Task: estimate the r2SCAN+rVV10 result for the reaction Ti-O + H2 → Ti-H + H-O of one molecule with one Ti-O bond in amorphous SrTiO3 (at one 1.84 Å bond picked for a low product, with the attacked Ti bonded to 5 O, and the leaving O to 1 Ti and 4 Sr at angles of 89°, 95°, 105° and 159° to the bond, with the molecule beside it, before it reacts) (remark: a learned potential made the glass; other bonds change too).
Answer: q_Bader(attacked Ti) 2.22 e, net Bader charge on the departing O -1.32 e, Bader effective charge of the attacking H atom from the molecule -0.06 e and Bader effective charge of the H atom that undergoes transfer 0.02 e